Within DFT (LDA), HfO2 (Pbcn, SG 60) with titanium at 12.5% of cation sites (coherent with the (001) plane of the polar phase at 0% biaxial strain, in its own most stable orientation, one SQS supercell (Hf28Ti4O64)) (remark: not checked against measurements) is found to have a min(apc, bpc, cpc) of 4.937 Å, a bpc (apc ≤ bpc ≤ cpc) of 5.156 Å and a longest pseudocubic lattice parameter of 5.514 Å.
Gd-doped polar orthorhombic HfO2 (Pca2₁) with Gd on 6.25% of cation sites and charge-compensating vacancies on 1.56% of O sites (coherent with the (111) plane of the polar phase at -3% biaxial strain, in its own most stable orientation, one SQS supercell (Hf30Gd2O63)) was studied in DFT-r2SCAN (remark: not checked against measurements), where its min(apc, bpc, cpc) equals 5.024 Å, its bpc (apc ≤ bpc ≤ cpc) equals 5.063 Å and its longest pseudocubic lattice parameter equals 5.199 Å.
Er:ZrO2 in the antipolar Pbca phase, 6.25 cation% Er, with compensating V_O on 1.56% of O sites (coherent with the (001) plane of the polar phase at +2% biaxial strain, in its own most stable orientation, one SQS supercell (Zr30Er2O63)) was studied in DFT (LDA) (remark: not checked against measurements), where its min(apc, bpc, cpc) equals 4.922 Å, its bpc (apc ≤ bpc ≤ cpc) equals 5.131 Å and its longest pseudocubic lattice parameter equals 5.324 Å.
Within DFT (LDA), polar orthorhombic (Pca21) HfO2 with Sc on 6.25% of the cation sites and compensating vacancies on 1.56% of the O sites (clamped to the polar phase's (111) plane at -2% biaxial strain, in its own lowest orientation, one quasi-random Hf30Sc2O63 cell) (remark: not checked against measurements) is found to have a min(apc, bpc, cpc) of 4.947 Å, a bpc (apc ≤ bpc ≤ cpc) of 4.978 Å and a longest pseudocubic lattice parameter of 5.128 Å.
t-ZrO2:Al (P42/nmc) with 12.5% Al on the cation sublattice and 3.12% charge-compensating V_O on the O sublattice (coherent with the (111) plane of the polar phase at +2% biaxial strain, in its own most stable orientation, one SQS supercell (Zr28Al4O62)) was studied in r2SCAN+rVV10 (remark: not checked against measurements; the tetragonal cell is distorted, and is tetragonal only on average), where its min(apc, bpc, cpc) equals 5.081 Å, its bpc (apc ≤ bpc ≤ cpc) equals 5.104 Å and its longest pseudocubic lattice parameter equals 5.242 Å.
Ga-doped polar orthorhombic Hf0.5Zr0.5O2 (Pca2₁) with Ga on 12.5% of cation sites and charge-compensating vacancies on 3.12% of O sites (coherent with the (001) plane of the polar phase at +2% biaxial strain, in its own most stable orientation, one SQS supercell (Hf14Zr14Ga4O62)) was studied in DFT-r2SCAN (remark: not checked against measurements), where its min(apc, bpc, cpc) equals 4.981 Å, its bpc (apc ≤ bpc ≤ cpc) equals 5.127 Å and its longest pseudocubic lattice parameter equals 5.377 Å.
Within DFT-r2SCAN, polar orthorhombic (Pca21) HfO2 with La on 6.25% of the cation sites and compensating vacancies on 1.56% of the O sites (clamped to the polar phase's (111) plane at 0% biaxial strain, in its own lowest orientation, one quasi-random Hf30La2O63 cell) (remark: not checked against measurements) is found to have a min(apc, bpc, cpc) of 5.059 Å, a bpc (apc ≤ bpc ≤ cpc) of 5.111 Å and a longest pseudocubic lattice parameter of 5.277 Å.
Within DFT-r2SCAN, antipolar orthorhombic (Pbca) ZrO2 with Ga on 6.25% of the cation sites and compensating vacancies on 1.56% of the O sites (clamped to the polar phase's (001) plane at +1% biaxial strain, in its own lowest orientation, one quasi-random Zr30Ga2O63 cell) (remark: not checked against measurements) is found to have a min(apc, bpc, cpc) of 4.995 Å, a bpc (apc ≤ bpc ≤ cpc) of 5.112 Å and a longest pseudocubic lattice parameter of 5.333 Å.